Relaxed structures from a DFT study of ClF3 adsorbed on Si0.5Ge0.5(100)-(2×1), with one Cl on each dimer atom

They can include metastable forms and reference structures, such as a clean host or a free molecule. Learned potentials proposed many of the starting structures, and made any amorphous part.

A slab (Cl9F3Ge28H16Si28), relaxed in r2SCAN+rVV10 with the first 32 atoms held:
84
Lattice="11.0667 0 0 0 11.0667 0 0 0 32" pbc="T T F"
H 3.596 0.844 5.008
H 9.13 0.837 5.006
H 4.705 1.918 5.013
H 10.255 1.961 5.027
H 0.814 3.579 5.035
H 6.37 3.603 5.013
H 1.926 4.693 5.019
H 7.489 4.716 5.039
H 9.122 6.337 5.039
H 3.593 6.367 5
H 4.722 7.495 5.027
H 10.248 7.492 5.04
H 0.82 9.111 5.042
H 6.348 9.117 5.04
H 1.931 10.231 5.012
H 7.464 10.232 5.009
Ge 2.767 0 5.954
Ge 8.3 0 5.954
Si 0 2.767 5.954
Ge 5.533 2.767 5.954
Ge 2.767 5.533 5.954
Si 8.3 5.533 5.954
Si 0 8.3 5.954
Si 5.533 8.3 5.954
Si 1.383 1.383 7.337
Ge 6.917 1.383 7.337
Si 4.15 4.15 7.337
Ge 9.683 4.15 7.337
Si 1.383 6.917 7.337
Si 6.917 6.917 7.337
Ge 4.15 9.683 7.337
Ge 9.683 9.683 7.337
Si 2.73 2.802 8.669
Si 0.052 5.511 8.695
Ge 5.539 5.528 8.718
Ge 2.756 8.275 8.733
Si 8.257 8.306 8.679
Si 5.545 11.052 8.713
Ge 11.063 0.046 8.755
Ge 8.325 2.745 8.781
Ge 4.12 1.389 10.001
Ge 9.661 6.897 9.971
Si 1.398 9.699 10.045
Si 1.373 4.123 10.12
Si 6.933 4.16 10.074
Si 9.707 1.401 10.215
Ge 4.167 6.917 10.208
Ge 6.903 9.669 10.158
Ge 11.053 8.32 11.346
Ge 5.539 2.775 11.408
Si 8.289 5.547 11.362
Si 2.765 11.046 11.364
Ge 8.325 0.004 11.624
Si 0.029 2.769 11.555
Ge 2.74 5.483 11.595
Si 5.541 8.303 11.625
Si 1.414 1.281 12.803
Ge 9.652 4.232 12.846
Si 6.976 6.84 12.835
Si 4.102 9.763 12.834
Ge 1.295 6.963 12.895
Si 9.769 9.622 12.874
Ge 6.839 1.424 12.979
Ge 4.227 4.114 12.983
Si 5.013 0.414 14.149
Ge 3.26 2.152 14.078
Si 10.556 6.039 14.127
Ge 8.82 7.778 14.075
Ge 2.246 8.87 14.076
Si 0.475 10.587 14.065
Ge 7.796 3.338 14.171
Si 6.064 5.116 14.162
F 5.452 2.827 15.811
Cl 5.588 5.906 15.994
Cl 5.458 10.79 16.024
Cl 11.032 11.057 15.992
Cl 2.384 2.593 16.073
Cl 8.592 2.838 16.114
Cl 11.043 5.582 16.061
Cl 8.32 8.332 16.106
Cl 2.702 8.376 16.133
Cl 4.638 2.938 17.47
F 6.115 3.155 18.149
F 3.898 3.043 18.989

A slab (Cl9F3Ge28H16Si28), relaxed in r2SCAN+rVV10 with the first 32 atoms held:
84
Lattice="11.0667 0 0 0 11.0667 0 0 0 32" pbc="T T F"
H 3.596 0.844 5.008
H 9.13 0.837 5.006
H 4.705 1.918 5.013
H 10.255 1.961 5.027
H 0.814 3.579 5.035
H 6.37 3.603 5.013
H 1.926 4.693 5.019
H 7.489 4.716 5.039
H 9.122 6.337 5.039
H 3.593 6.367 5
H 4.722 7.495 5.027
H 10.248 7.492 5.04
H 0.82 9.111 5.042
H 6.348 9.117 5.04
H 1.931 10.231 5.012
H 7.464 10.232 5.009
Ge 2.767 0 5.954
Ge 8.3 0 5.954
Si 0 2.767 5.954
Ge 5.533 2.767 5.954
Ge 2.767 5.533 5.954
Si 8.3 5.533 5.954
Si 0 8.3 5.954
Si 5.533 8.3 5.954
Si 1.383 1.383 7.337
Ge 6.917 1.383 7.337
Si 4.15 4.15 7.337
Ge 9.683 4.15 7.337
Si 1.383 6.917 7.337
Si 6.917 6.917 7.337
Ge 4.15 9.683 7.337
Ge 9.683 9.683 7.337
Si 2.723 2.809 8.665
Si 0.045 5.518 8.699
Ge 5.531 5.536 8.715
Ge 2.748 8.283 8.737
Si 8.264 8.3 8.684
Si 5.551 11.045 8.707
Ge 0.004 0.038 8.76
Ge 8.333 2.738 8.777
Ge 4.116 1.385 9.972
Si 6.936 4.163 10.045
Ge 9.665 6.902 10
Si 1.363 4.131 10.12
Si 1.397 9.696 10.074
Si 9.716 1.395 10.217
Ge 4.156 6.926 10.209
Ge 6.912 9.664 10.156
Ge 5.538 2.775 11.348
Si 2.775 -0.001 11.365
Si 8.271 5.534 11.361
Ge 11.056 8.319 11.405
Si 0.031 2.77 11.559
Ge 2.718 5.501 11.598
Si 5.542 8.304 11.621
Ge 8.35 11.049 11.623
Si 1.435 1.301 12.81
Ge 9.65 4.237 12.846
Si 6.968 6.839 12.833
Si 4.123 9.784 12.829
Ge 6.837 1.42 12.904
Ge 4.219 4.098 12.911
Si 9.769 9.619 12.943
Ge 1.287 6.949 12.973
Si 5.021 0.468 14.114
Ge 3.271 2.191 14.094
Ge 7.759 3.324 14.114
Si 6.034 5.086 14.105
Ge 8.78 7.765 14.122
Ge 2.257 8.912 14.064
Si 0.478 10.642 14.101
Si 10.524 6.012 14.19
F 0.04 8.278 15.796
Cl 5.515 0.024 16.049
Cl 0.003 0.301 15.958
Cl 10.976 5.229 16.029
Cl 5.532 5.573 16.03
Cl 7.957 8.336 16.037
Cl 2.773 2.703 16.137
Cl 3.099 8.482 16.078
Cl 8.213 2.823 16.168
Cl 0.832 8.21 17.468
F 10.41 8.033 18.133
F 1.55 8.145 19.001

A slab (Cl9F3Ge28H16Si28), relaxed in r2SCAN+rVV10 with the first 32 atoms held:
84
Lattice="11.0667 0 0 0 11.0667 0 0 0 32" pbc="T T F"
H 3.596 0.844 5.008
H 9.13 0.837 5.006
H 4.705 1.918 5.013
H 10.255 1.961 5.027
H 0.814 3.579 5.035
H 6.37 3.603 5.013
H 1.926 4.693 5.019
H 7.489 4.716 5.039
H 9.122 6.337 5.039
H 3.593 6.367 5
H 4.722 7.495 5.027
H 10.248 7.492 5.04
H 0.82 9.111 5.042
H 6.348 9.117 5.04
H 1.931 10.231 5.012
H 7.464 10.232 5.009
Ge 2.767 0 5.954
Ge 8.3 0 5.954
Si 0 2.767 5.954
Ge 5.533 2.767 5.954
Ge 2.767 5.533 5.954
Si 8.3 5.533 5.954
Si 0 8.3 5.954
Si 5.533 8.3 5.954
Si 1.383 1.383 7.337
Ge 6.917 1.383 7.337
Si 4.15 4.15 7.337
Ge 9.683 4.15 7.337
Si 1.383 6.917 7.337
Si 6.917 6.917 7.337
Ge 4.15 9.683 7.337
Ge 9.683 9.683 7.337
Si 2.723 2.809 8.665
Si 0.045 5.518 8.7
Ge 5.532 5.536 8.715
Ge 2.747 8.283 8.737
Si 8.263 8.3 8.684
Si 5.551 11.045 8.707
Ge 0.003 0.038 8.758
Ge 8.334 2.738 8.777
Ge 4.115 1.383 9.97
Si 6.935 4.162 10.046
Ge 9.665 6.904 10.001
Si 1.364 4.132 10.122
Si 1.396 9.698 10.072
Si 9.718 1.394 10.215
Ge 4.155 6.924 10.208
Ge 6.911 9.662 10.157
Ge 5.537 2.773 11.348
Si 8.275 5.531 11.363
Ge 11.056 8.322 11.405
Si 2.779 11.063 11.362
Si 0.036 2.763 11.558
Ge 2.715 5.504 11.601
Si 5.532 8.31 11.621
Ge 8.348 11.052 11.62
Si 1.439 1.291 12.809
Ge 9.653 4.225 12.847
Si 6.949 6.83 12.827
Si 4.104 9.775 12.834
Ge 6.833 1.417 12.904
Ge 4.215 4.094 12.909
Si 9.78 9.64 12.943
Ge 1.301 6.975 12.972
Si 5.019 0.455 14.109
Ge 3.273 2.184 14.095
Ge 7.76 3.319 14.114
Si 6.03 5.074 14.108
Ge 8.804 7.744 14.057
Ge 2.28 8.898 14.132
Si 0.5 10.633 14.116
Si 10.55 6.001 14.171
F 10.997 8.381 15.806
Cl 11.059 0.38 15.932
Cl 10.973 5.302 16.047
Cl 5.535 5.55 16.036
Cl 7.928 8.229 16.043
Cl 5.523 11.063 16.039
Cl 2.781 2.71 16.134
Cl 3.066 8.379 16.076
Cl 8.214 2.834 16.172
Cl 10.181 8.506 17.461
F 0.594 8.681 18.145
F 9.441 8.622 18.98

A slab (Cl9F3Ge28H16Si28), relaxed in r2SCAN+rVV10 with the first 32 atoms held:
84
Lattice="11.0667 0 0 0 11.0667 0 0 0 32" pbc="T T F"
H 3.596 0.844 5.008
H 9.13 0.837 5.006
H 4.705 1.918 5.013
H 10.255 1.961 5.027
H 0.814 3.579 5.035
H 6.37 3.603 5.013
H 1.926 4.693 5.019
H 7.489 4.716 5.039
H 9.122 6.337 5.039
H 3.593 6.367 5
H 4.722 7.495 5.027
H 10.248 7.492 5.04
H 0.82 9.111 5.042
H 6.348 9.117 5.04
H 1.931 10.231 5.012
H 7.464 10.232 5.009
Ge 2.767 0 5.954
Ge 8.3 0 5.954
Si 0 2.767 5.954
Ge 5.533 2.767 5.954
Ge 2.767 5.533 5.954
Si 8.3 5.533 5.954
Si 0 8.3 5.954
Si 5.533 8.3 5.954
Si 1.383 1.383 7.337
Ge 6.917 1.383 7.337
Si 4.15 4.15 7.337
Ge 9.683 4.15 7.337
Si 1.383 6.917 7.337
Si 6.917 6.917 7.337
Ge 4.15 9.683 7.337
Ge 9.683 9.683 7.337
Si 2.741 2.791 8.663
Si 0.051 5.522 8.667
Ge 5.53 5.539 8.72
Ge 2.748 8.293 8.747
Si 8.257 8.3 8.673
Si 5.524 11.05 8.747
Ge 0.004 0.041 8.753
Ge 8.34 2.733 8.773
Si 6.928 4.14 10.035
Ge 9.638 6.861 9.954
Ge 4.042 1.35 10.066
Si 1.431 4.191 10.055
Si 1.374 9.7 10.083
Si 9.745 1.41 10.212
Ge 4.168 6.947 10.22
Ge 6.923 9.651 10.168
Si 8.254 5.524 11.349
Ge 11.035 8.263 11.326
Ge 5.54 2.757 11.351
Si 0.091 2.872 11.442
Si 2.631 11.047 11.52
Ge 2.767 5.503 11.618
Ge 8.385 11.038 11.614
Si 5.538 8.316 11.658
Ge 9.696 4.239 12.773
Ge 6.843 1.365 12.868
Si 1.451 1.595 12.877
Ge 4.333 4.142 12.946
Si 6.944 6.785 12.852
Ge 1.259 6.951 12.917
Si 9.721 9.474 12.855
Si 4.083 9.776 12.889
F 10.872 10.062 13.819
F 0.358 1.293 14.011
Ge 7.899 3.201 14.021
Si 5.026 0.478 14.136
Ge 3.367 2.293 14.132
Ge 8.735 7.704 14.096
Si 6.214 4.965 14.166
Si 10.519 6.006 14.16
Ge 2.628 8.448 14.265
Cl 3.98 7 15.187
F 1.941 0.034 15.918
Cl 8.567 2.559 15.975
Cl 7.918 8.281 16.018
Cl 2.847 2.957 16.12
Cl 11.017 5.447 16.061
Cl 5.519 11.059 16.062
Cl 6.114 5.108 16.214
Si 1.84 9.553 16.243
Cl 11.008 9.118 16.773
Cl 3.05 9.142 17.809
